Simulation summary

Crystal	Space group	Case	Theory	Remark	Highest-frequency Γ mode without LO–TO splitting [cm⁻¹]
monoclinic lanthanum orthoantimonate	C2/c	-	r²SCAN+D4	without LO-TO splitting	721
hexagonal HfZr2	P6/mmm	-	PBEsol	without LO-TO splitting	166
orthorhombic Mg2Cd3Se2Te3	Imm2	under an applied pressure of 4 GPa	PBEsol	without LO-TO splitting	312
triclinic In2AlGaS4	P1	lattice parameters set to In2AlGaSe4 values	r²SCAN	without LO-TO splitting	443
cubic IrPTe	P2_13	-	PET-OMAD-S (machine-learned potential)	without LO-TO splitting	372
tetragonal Sc3S4	I4/mmm	-	PET-MAD-S 1.6 (machine-learned potential)	without LO-TO splitting	321
tetragonal K2RbOBr	P4/mmm	-	PBEsol	without LO-TO splitting	242
Ni2B	I4/mcm	at 8 GPa	SOGGA	without LO-TO splitting	544